Computed values

[HISS] Ga vacancy near the interface of SiO2 on polar Al0.25Ga0.75N, 0.8 Å into the Al0.25Ga0.75N from interface 1, the metal face, (0001), of Al0.25Ga0.75N against SiO2, at a site bonded to 3 N + 1 O (remark: one site in one model; a metastable level in HSE06; includes a wider rearrangement of the stack; the same calculation in HSE06 missed its lab check): (+1/0) charge transition level above the VBM of Al0.25Ga0.75N = 2.84 eV